First-principles data

Calculations on Cd on the Li site in CsLi2H6N3 [Cmcm] (12.5% Cd doping) with DFT-PBEsol yield a calculated maximum gap around the Fermi energy of 1.819 eV and a calculated energy gap between occupied and unoccupied states of 0.000 eV.
Calculations on the Li2TiN2(11-20) surface [P-3m1] (4.6 Å thick film) with DFT-r2SCAN yield an electron affinity of 2.73 eV.
With WC, we obtain for W on the vanadium site in VCuAl [P4/nmm] (site fraction 1/8) a mean density of states in a window of roughly ±0.4 eV centred on EF of 0.534 states/eV per atom.
Calculations on Pu2Pt [Pnma] with MACE-MPA-0 (machine-learned potential) yield an E_f of -0.65 eV per atom.
With HSE06+D3, we obtain for an ultrathin sheet of CaI2 (calcium iodide) [R-3m] (2 layers thick) a calculated direct gap Eg,dir of 5.473 eV.
Calculations on the (110) surface of MgNi2Al [Fm-3m] (6.2 Å film) with DFT-r2SCAN yield a calculated energy gap of 0.00 eV.
Calculations on NbMo3Co3 [P-6m2] with DFT-PBEsol yield a bulk modulus of 275 GPa.
With r²SCAN+D3(BJ), we obtain for vanadium on the Ti site (next to 8 Rh and 4 Ti) in Ti3IrRh2 [P4/mmm] (site fraction 1/12) a mean density of states in a window of roughly ±0.4 eV centred on EF of 0.897 states/eV per atom, an electron spin polarization in an energy window around EF of 5.43 % and a maximum local spin moment of 1.887 μ_B.
Calculations on lonsdaleite (C) [P63/mmc] with AM05 yield a harmonic average of the effective mass of holes over crystal directions of 0.451 mₑ. Measurements on C (diamond, Fd-3m) find a hole mass of 1.1 m_e (single crystal, effective mass from Hall data, natural p-type, Hall measurements).
With DFT-HSE06, we obtain for Y on the Au site in L12 AuCu3 [Pm-3m] (site fraction 1/8) a mean density of states in a window of roughly ±0.4 eV centred on EF of 0.249 states/eV per atom.
Calculations on BeZn2Se3 [P3m1] with DFT-r2SCAN yield a mean atomic volume of 20.9 Å³/atom.
Calculations on the Ir3Rh(0001) surface [P6_3/mmc] (6.6 Å thick film) with DFT-PBEsol yield a calculated energy gap of 0.00 eV.